Task: estimate the r2SCAN result for HfZrFeGe2 (C2/m).
Answer: stiffness coefficient c44 89.9 GPa, stiffness coefficient c55 77.0 GPa, stiffness coefficient c66 99.5 GPa, stiffness coefficient c15 -8.3 GPa, stiffness coefficient c25 10.1 GPa and stiffness coefficient c35 8.2 GPa

Q: What does r2SCAN give for trigonal Zr4Ga2CN (P-3m1, No. 164)?
A: The stiffness coefficient c11 is 273 GPa, the stiffness coefficient c12 is 75.8 GPa, the stiffness coefficient c13 is 89.2 GPa, the stiffness coefficient c33 is 246 GPa, the stiffness coefficient c44 is 103 GPa and the stiffness coefficient c14 is 0.6 GPa.

Q: What does r2SCAN give for Sc4Cu2AgGa (R-3m)?
A: The stiffness coefficient c11 is 157 GPa, the stiffness coefficient c12 is 65.4 GPa, the stiffness coefficient c13 is 54.1 GPa, the stiffness coefficient c33 is 167 GPa, the stiffness coefficient c44 is 36.5 GPa and the stiffness coefficient c14 is -17.0 GPa.

Q: What does r2SCAN give for tetragonal ZrTaCu (P4/nmm, No. 129)?
A: The stiffness coefficient c11 is 196 GPa, the stiffness coefficient c12 is 106 GPa, the stiffness coefficient c13 is 119 GPa, the stiffness coefficient c33 is 213 GPa, the stiffness coefficient c44 is 59.6 GPa and the stiffness coefficient c66 is 64.4 GPa.

Q: What does r2SCAN+rVV10 give for Li3VO4·8H2O (P1)?
A: The stiffness coefficient c44 is 13.1 GPa, the stiffness coefficient c55 is 11.9 GPa, the stiffness coefficient c66 is 13.2 GPa, the stiffness coefficient c14 is 1.6 GPa, the stiffness coefficient c15 is 0.2 GPa and the stiffness coefficient c16 is 0.3 GPa.

Task: estimate the r2SCAN result for monoclinic KPu2F8 (C2/m, No. 12).
Answer: stiffness coefficient c11 157 GPa, stiffness coefficient c12 41.4 GPa, stiffness coefficient c13 23.1 GPa, stiffness coefficient c22 106 GPa, stiffness coefficient c23 24.8 GPa and stiffness coefficient c33 115 GPa

Task: estimate the r2SCAN+rVV10 result for K2ZnBr4 (P21).
Answer: stiffness coefficient c46 -0.8 GPa

Q: What does r2SCAN give for monoclinic K2ZrGe2O7 (C2/c, No. 15)?
A: The stiffness coefficient c46 is 2.9 GPa.